At the optB88-vdW level, NaYSSe in R3m, no. 160 shows a volume per atom of 24 A^3/atom.

According to MACE-MPA-0 (machine-learned potential), cubic NbC (+1.12% shear strain between [110] and [001]) has an energy difference ΔE with respect to the unstrained lattice of 0.629 meV atom⁻¹ and a shear stress component of 1.575 GPa.

At the TM level, MgCN2 in R-3m, no. 166 shows a calculated minimum direct band gap of 4.671 eV.

According to DFT (r2SCAN), Ni2Ge in P-62m, no. 189 has a crystal density of 8.995 g/cm³, an average distance from each atom to its closest neighbor of 2.367 Å, a unit cell dimension a of 6.477 Å, a length of lattice vector c of 2.897 Å and a shortest Ni–X distance (X any atom) of 2.326 Å.

According to DFT (PBEsol), MnNi6Cu in P4/mmm, no. 123 has an enthalpy of formation of 0.0 eV atom⁻¹.

At the AM05 level, ScB3N4 in P-43m, no. 215 shows a calculated energy gap of 2.8 eV.

According to MS1, KCuF6 in R-3, no. 148 has an enthalpy of formation of -1.4 eV atom⁻¹.

At the rMS-RPBEl level, Sn3CuAg2 in R-3c (remark: doubtful: it includes the strain energy of another functional's geometry) shows an enthalpy of formation of 0.0 eV atom⁻¹.

According to v2-sregTM, Cu5Zn2Ga in I4/mmm (+3.6% uniaxial strain along [110]) has a DOS near E_F (about ±0.2 eV) of 0.271 states/eV per atom.

At the DFT (r2SCAN) level, Hf3TaC4 in Pm-3m, no. 221 shows a unit cell dimension a of 4.584 Å, a crystal density of 13.18 g/cm³ and an average distance from each atom to its closest neighbor of 2.292 Å.

At the PET-OMat-S (machine-learned potential) level, MoRu12 in Im-3 shows an enthalpy of formation of 0.2 eV atom⁻¹.

At the PET-OMat-S (machine-learned potential) level, Sc2Hf2Pd9Pt3 in Fmm2, no. 42 shows a Hill-averaged shear modulus G_H of 77.16 GPa, a VRH Young's modulus of 201.2 GPa, a ΔE relative to the I4/mmm configuration of 2.474 meV atom⁻¹, a polycrystalline Poisson's ratio ν (Hill average) of 0.304, a speed of sound (longitudinal, polycrystalline) of 4.620 km/s and a v_t (polycrystal) of 2.452 km/s.

At the optPBE-vdW level, ZrNiGe in P4/nmm, no. 129 (at 5 GPa) shows a calculated energy gap of 0.0 eV.

According to PET-OMat-S (machine-learned potential), Mn2IrNi3Ga2 in P-4m2, no. 115 has an enthalpy of formation of -0.3 eV atom⁻¹.

According to DFT (r2SCAN), FeAlSn in I4mm, no. 107 has a magnetic moment per atom of 0.3 μ_B/atom.

At the PET-OMAD-S (machine-learned potential) level, CaCu6Ga2 in P4/mmm shows a Hill-averaged shear modulus G_H of 32.00 GPa, a VRH Young's modulus of 85.95 GPa, an elastic constant C11 of 147.9 GPa, an elastic constant C12 of 28.49 GPa, an elastic constant C13 of 91.82 GPa and an elastic constant C33 of 130.4 GPa.